Crystal, System, Theory, Remark, ε_∞ along a, Optical dielectric constant along the b axis, High-frequency relative permittivity parallel to the c axis
Ruddlesden-Popper-type Sr2TiO4 with lead substituting for 2 of the strontium atoms in 4 formula units, "lowest arrangement found, stress-free, space group P-1, the ideal Ruddlesden-Popper cell's axes a ≤ b", LDA, the same calculation in PBEsol on the r2SCAN+rVV10 structure missed its lab check, 5.95, 5.85, 5.40
superlattice of alternating (001) layers of anatase TiO2 and ZrO2, "1 and 1 cation planes in turn, stress-free, space group C2, the ideal anatase cell's axes a ≤ b", LDA, the same calculation in PBEsol on the r2SCAN+rVV10 structure missed its lab check, 5.51, 5.51, 5.06
Ba2TiO4 member of the Ruddlesden-Popper homologous series, "(001) film at -2% biaxial strain, space group I4/mmm, the ideal Ruddlesden-Popper cell's axes a ≤ b", LDA, the same calculation in PBEsol on the r2SCAN+rVV10 structure missed its lab check, 5.45, 5.45, 5.02
"TiO2 (anatase, 8 f.u. cell, 6 Sn in place of Ti)", "one quasi-random cell, stress-free, space group C2/m, the ideal anatase cell's axes a ≤ b", PBEsol on r2SCAN+rVV10 geometries, this method missed its lab check, 4.60, 4.54, 4.61
rutile TiO2 with 1 Ti replaced by Mg and 2 O by F in a supercell of 16 formula units, "lowest arrangement found, stress-free, space group Cm, the ideal rutile cell's axes a ≤ b", GGA-PBEsol, the same calculation in PBEsol on the r2SCAN+rVV10 structure missed its lab check, 6.56, 6.56, 7.96
a (101) superlattice of rutile TiO2 and SiO2, "2 and 2 cation planes in turn, stress-free, space group P21/c, the ideal rutile cell's axes", LDA, the same calculation in PBEsol on the r2SCAN+rVV10 structure missed its lab check, 5.24, 5.44, 5.77
anatase-type TiO2 containing 1 oxygen vacancy and 2 Ti-site Nd for every 12 formula units, "lowest arrangement found, stress-free, space group P1, the ideal anatase cell's axes a ≤ b", GGA-PBEsol, the same calculation in PBEsol on the r2SCAN+rVV10 structure missed its lab check; the anatase cell is partly reconstructed, 5.55, 5.61, 5.30
anatase-type TiO2 with Ti-site co-doping by 4 Sc and 4 Ta per 8 formula units, "lowest arrangement found, stress-free, space group P2/c, the ideal anatase cell's axes a ≤ b", GGA-PBEsol, the same calculation in PBEsol on the r2SCAN+rVV10 structure missed its lab check, 4.60, 4.60, 4.48
Ta/N co-substituted anatase TiO2 with 1 Ta on the Ti sublattice and 1 N on the O sublattice per 16 f.u., "lowest arrangement found, stress-free, space group Pm, the ideal anatase cell's axes a ≤ b", PBEsol on r2SCAN+rVV10 geometries, this method missed its lab check, 6.80, 7.07, 6.32
"(Y, V) co-doped rutile TiO2 with 1 Y and 1 V on Ti sites in 8 formula units", "lowest arrangement found, stress-free, space group Cm, the ideal rutile cell's axes a ≤ b", PBEsol on r2SCAN+rVV10 geometries, this method missed its lab check; functionals give different forms of the rutile cell, 6.25, 6.25, 6.99
"(B, H) co-doped anatase TiO2 (1 B_Ti + 1 H_i in 8 f.u.)", "lowest arrangement found, stress-free, space group P1, the ideal anatase cell's axes a ≤ b", LDA, the same calculation in PBEsol on the r2SCAN+rVV10 structure missed its lab check, 6.06, 6.39, 5.58
rutile TiO2 with 3 substitutional Ga_Ti and 1 interstitial Ga in 12 formula units, "lowest arrangement found, stress-free, space group P1, the ideal rutile cell's axes a ≤ b", LDA, the same calculation in PBEsol on the r2SCAN+rVV10 structure missed its lab check; the rutile cell can't hold a distortion that may lower it, 6.05, 6.05, 7.00
perovskite (SrTiO3)_8 containing 6 substitutional Ba at Sr positions, "one quasi-random cell, stress-free, space group Cm, pseudocubic axes a ≤ b ≤ c", PBEsol on r2SCAN+rVV10 geometries, this method missed its lab check, 6.08, 6.01, 6.01
perovskite (SrTiO3)_8 cell with Y occupying 1 and Nb occupying 1 of the Ti positions, "lowest arrangement found, stress-free, space group P1, pseudocubic axes a ≤ b ≤ c", GGA-PBEsol, the same calculation in PBEsol on the r2SCAN+rVV10 structure missed its lab check, 5.44, 5.44, 5.32
rock-salt MgO, "(001) film clamped to the lattice of TiN, space group I4/mmm, pseudocubic axes a ≤ b", PBEsol on r2SCAN+rVV10 geometries, this method missed its lab check; functionals give different space groups, 3.18, 3.18, 3.15
rutile TiO2 with 1 Ti replaced by Ga and 1 interstitial lithium in a supercell of 8 formula units, "lowest arrangement found, stress-free, space group P-1, the ideal rutile cell's axes a ≤ b", GGA-PBEsol, the same calculation in PBEsol on the r2SCAN+rVV10 structure missed its lab check, 6.32, 6.59, 7.73
rutile TiO2 with 2 Ti replaced by In and 2 by Ta in a supercell of 8 formula units, "lowest arrangement found, stress-free, space group Ima2, the ideal rutile cell's axes a ≤ b", LDA, the same calculation in PBEsol on the r2SCAN+rVV10 structure missed its lab check, 6.07, 6.07, 6.71
rutile TiO2, "(100) film strained 25% of the way to the lattice of SnO2, space group Pnn2, the ideal rutile cell's axes", LDA, the same calculation in PBEsol on the r2SCAN+rVV10 structure missed its lab check, 7.48, 7.71, 8.82
rutile TiO2 with 1 Ti replaced by La and 1 by P in a supercell of 8 formula units, "lowest arrangement found, stress-free, space group P1, the ideal rutile cell's axes a ≤ b", GGA-PBEsol, the same calculation in PBEsol on the r2SCAN+rVV10 structure missed its lab check; the rutile cell is partly reconstructed, 4.75, 5.16, 5.72
SrTiO3 with the perovskite structure, "(110) film at -2% biaxial strain, space group Imm2, pseudocubic axes a ≤ b", GGA-PBEsol, the same calculation in PBEsol on the r2SCAN+rVV10 structure missed its lab check, 6.27, 6.26, 6.30
rutile TiO2 with 1 Ti replaced by Mg and 2 interstitial hydrogen in a supercell of 8 formula units, "lowest arrangement found, stress-free, space group Cm, the ideal rutile cell's axes a ≤ b", GGA-PBEsol, the same calculation in PBEsol on the r2SCAN+rVV10 structure missed its lab check, 5.97, 6.04, 7.07
"TiO2 (anatase, 8 f.u. cell, 1 Sn in place of Ti)", "(001) film at 0% biaxial strain, space group P-42m, the ideal anatase cell's axes a ≤ b", PBEsol on r2SCAN+rVV10 geometries, this method missed its lab check, 6.40, 6.40, 5.94
"(Er, H) co-doped anatase TiO2 (1 Er_Ti + 1 H_i in 8 f.u.)", "lowest arrangement found, stress-free, space group P1, the ideal anatase cell's axes a ≤ b", GGA-PBEsol, the same calculation in PBEsol on the r2SCAN+rVV10 structure missed its lab check, 5.93, 6.22, 5.64
superlattice built from repeated rutile TiO2/HfO2 (001) bilayers, "3 and 1 cation planes in turn, stress-free, space group Imma, the ideal rutile cell's axes a ≤ b", GGA-PBEsol, the same calculation in PBEsol on the r2SCAN+rVV10 structure missed its lab check, 6.20, 6.20, 7.32
perovskite LaAlO3, "(111) film at +2% biaxial strain, space group R-3c, pseudocubic axes a ≤ b ≤ c", GGA-PBEsol, the same calculation in PBEsol on the r2SCAN+rVV10 structure missed its lab check, 4.75, 4.75, 4.76
perovskite BaSnO3, "stress-free, space group I4/mcm, pseudocubic axes a ≤ b ≤ c", LDA, the same calculation in PBEsol on the r2SCAN+rVV10 structure missed its lab check; its symmetry isn't settled, 4.78, 4.78, 4.78
Sr2ZrO4 member of the Ruddlesden-Popper homologous series, "stress-free, space group P42/ncm, the ideal Ruddlesden-Popper cell's axes a ≤ b", PBEsol on r2SCAN+rVV10 geometries, this method missed its lab check, 4.22, 4.22, 4.18
anatase TiO2 with 1 Be for Ti and 1 W for Ti in 8 formula units, "lowest arrangement found, stress-free, space group P1, the ideal anatase cell's axes a ≤ b", GGA-PBEsol, the same calculation in PBEsol on the r2SCAN+rVV10 structure missed its lab check, 6.15, 6.27, 5.79
perovskite CaZrO3, "(001) film at +2% biaxial strain, space group P21/m, pseudocubic axes a ≤ b", GGA-PBEsol, the same calculation in PBEsol on the r2SCAN+rVV10 structure missed its lab check, 4.71, 4.65, 4.69
anatase TiO2 with 2 In for Ti and 1 Mo for Ti in 8 formula units, "lowest arrangement found, stress-free, space group P1, the ideal anatase cell's axes a ≤ b", PBEsol on r2SCAN+rVV10 geometries, this method missed its lab check, 5.87, 6.11, 5.66
perovskite SrTiO3 with 4 Ca for Sr in 8 formula units, "one quasi-random cell, (110) film at +2% biaxial strain, space group P1, pseudocubic axes a ≤ b", LDA, the same calculation in PBEsol on the r2SCAN+rVV10 structure missed its lab check; for one orientation of the dopants, 6.08, 5.66, 6.02
Ce-substituted rutile TiO2 (2 Ce_Ti per 8-f.u. cell), "one quasi-random cell, stress-free, space group P1, the ideal rutile cell's axes a ≤ b", PBEsol on r2SCAN+rVV10 geometries, this method missed its lab check; the rutile cell is partly reconstructed, 6.84, 6.84, 8.15